First-principles data

Within LDA, an AgAl$_6$(11$\bar{2}$0) slab (#148) (thickness t = 11.3 Å) (remark: doubtful: it includes the strain energy of another functional's geometry) is found to have an E$_{surf}$ of 1.1 J m⁻². The Hf$_{\mathrm{Nb}}$ defect in ordered Ta$_{0.5}$Nb$_{0.5}$C (#123) (substituted fraction x = 1/8) was studied in r²SCAN, where its density of electronic states g(E) within roughly 0.4 eV on either side of the Fermi level equals 0.327 states/eV per atom. Within HSEsol, Mg3ZnO4 (R-3m) is found to have a calculated energy band gap of 5.1 eV. A thin film exposing the (001) face of ordered W$_{0.5}$Mo$_{0.5}$ (approximately 10 Å thick, {211} in cubic notation, with niobium replacing the outermost tungsten) was studied in GGA-PBE, where its work function equals 3.6 eV. Within r²SCAN, the P$_{\mathrm{O}}$ defect (next to 2 Ru and 1 W) in O$_4$RuW (#65) (P doping level: 12.5%) is found to have a cell parameter a of 7.295 Å, a lattice parameter b of 6.865 Å, a lattice parameter c of 2.887 Å, a mean dopant–neighbour distance over the 3 closest atoms of 2.243 Å and a per-atom volume change ΔV/V$_0$ of 10.27 %. A neutral Sn vacancy in Sn (Fm-3m) (27-atom cell) was studied in r²SCAN (remark: doubtful), where its density of electronic states g(E) within roughly 0.4 eV on either side of the Fermi level equals 0.570 states/eV per atom. The (100) surface of PbSn4Se5 (I4/mmm) (6.5 Å film) was studied in LDA, where its work function equals 4.6 eV. ordered Cd$_{0.75}$Hg$_{0.25}$Te (#221) was studied in PET-OMat-S (machine-learned potential), where its formation enthalpy equals -0.2 eV/atom. The (010) surface of TiVSi4 (P21/m) (3.6 Å film) was studied in GGA-PBEsol, where its work function equals 4.5 eV. Within LDA, the Br$_{\mathrm{S}}$ defect in HfSSe (#156) (substituted fraction x = 1/9) is found to have a calculated largest E$_g$ near the Fermi energy of 0.503 eV and a calculated occupied-unoccupied gap of 0.000 eV. The neutral Al$_{\mathrm{i}}$ defect in AgAlCd$_2$Te$_4$ (#25) (32-atom host supercell) was studied in r²SCAN, where its largest atomic shift in the host crystal equals 0.656 Å. Within HSE, ordered In$_{0.5}$Ga$_{0.5}$P$_{0.25}$Sb$_{0.5}$As$_{0.25}$ (#1) (remark: doubtful: it includes the strain energy of another functional's geometry) is found to have an enthalpy of mixing ΔH$_{mix}$ from the C2 end members In$_2$Ga$_2$PAs$_3$ and In$_2$Ga$_2$PSb$_3$ of 4.171 meV per atom. Within r²SCAN, a neutral Sn vacancy in half-Heusler HfPdSn (F-43m) (24-atom cell) is found to have a calculated occupied-unoccupied gap of 0.000 eV. A 2D form of CdCl2-type Cl$_2$Co (1L) was studied in rev-vdW-DF2, where its E$_{vac}$ − E$_{VBM}$ equals 6.4 eV. Within GGA-PBEsol, Ca$_4$OPSb (#107) is found to have a cell parameter a of 4.526 Å and a lattice parameter c of 15.87 Å. GaInTe$_5$ (#82) was studied in WC (remark: doubtful), where its CBM effective mass equals 0.17 m₀.